Simulation summary

TaNiP [P-6m2, hexagonal] | HISS | calculated VBM–CBM gap: 0.00 eV
Ta2PtPd [Cmmm, orthorhombic] | DFT (LDA) | near-Fermi-level density of states (DOS, window half-width ≈ 0.2 eV): 0.630 states/eV per atom | Fermi velocity averaged over the Fermi surface: 5.594 10⁵ m/s
Hg4S3Te [P3m1, trigonal] | DFT-PBEsol | elastic stiffness constant C44: 11.48 GPa | ν (Hill average): 0.379 | longitudinal wave velocity of the polycrystalline aggregate: 3.044 km/s | S-wave velocity of the polycrystalline material: 1.343 km/s | Θ_D (elastic): 149.6 K
SrVO2 [C2/m, monoclinic] | DFT-PBEsol | calculated VBM–CBM gap: 0.21 eV
NiNb2O6 [C2/m, monoclinic] | WC (remark: doubtful: it includes the strain energy of another functional's geometry) | formation energy: -2.21 eV per atom
TlScF6 [R-3], at 15 GPa | HISS (remark: without LO-TO splitting) | highest-frequency Γ mode without LO–TO splitting: 640 1/cm
ScZr2 [I4/mmm, tetragonal] | DFT-PBEsol (remark: doubtful) | phonon-limited basal-plane resistivity at room temperature: 76.02 uOhm cm | phonon-limited resistivity along the c axis at room temperature: 108.1 uOhm cm | electron-phonon coupling strength λ: 1.341 | electron mean free path (EMFP) at room temperature: 1.388 nm
PbCl2F [I4/mmm] | HISS | electron band mass: 0.29 m0
LaCuSi2 [R-3m, rhombohedral] | AM05 | formation energy: -0.52 eV per atom
HfW2TiO8 [Imm2, orthorhombic] | DFT-PBEsol | near-Fermi-level density of states (DOS, window half-width ≈ 0.4 eV): 0.432 states/eV per atom | polycrystalline shear modulus in the Voigt-Reuss-Hill approximation: 95.27 GPa | Hill-averaged Young's modulus: 253.7 GPa | ν (Hill average): 0.332 | longitudinal wave velocity of the polycrystalline aggregate: 6.538 km/s | S-wave velocity of the polycrystalline material: 3.281 km/s
NaYSSe [R3m, rhombohedral] | LAK | calculated minimum vertical band gap: 3.443 eV
NaScS2 [P-3m1] | GW (G₀W₀@HSE06) | calculated minimum vertical band gap: 4.597 eV
PtAu2Cu9 [P-3m1] | EAM (force field) | cell volume per atom: 12.6 Å³/atom
InZnRhO4 [Imma, orthorhombic] | DFT-PBEsol | S-wave velocity of the polycrystalline material: 2.752 km/s | Θ_D (elastic): 405.4 K
InGa3Sb3As [Pm] | SG4 | cell volume per atom: 28.3 Å³/atom
wurtzite CdSe [P6_3mc, hexagonal], under biaxial strain of +2% in the (10-10) plane | DFT-r2SCAN (remark: without LO-TO splitting) | highest-frequency Γ mode without LO–TO splitting: 176 1/cm